## Y3InSc4Te4 (yttrium indium scandium telluride) [I4mm, no. 107]
PBEsol results
remark: doubtful: the cell and its end members may not have kept one structure
alloy formation enthalpy from the P4/nmm parent compounds YScTe and InScTe: 49.23 meV/atom

## CdMgSTe [Pmm2, no. 25], -0.75% equibiaxial strain in (100)
PBEsol results
remark: doubtful
ε∞ (isotropic average): 6.243
isotropically averaged refractive index n(λ → ∞): 2.498